Simulation summary

DFT-r2SCAN run on Ho2Te4O11 [C2/c], temp. 600 K finished: lattice thermal conductivity (a) = 1.9 W/(m K), lattice thermal conductivity (b) = 1.5 W/(m K), lattice thermal conductivity (c) = 1.5 W/(m K)
r²SCAN+U run on LiVP2O7 [P21], at 600 K finished: lattice thermal conductivity (a) = 3.0 W/(m K), lattice thermal conductivity (b) = 2.8 W/(m K), lattice thermal conductivity (c) = 2.6 W/(m K)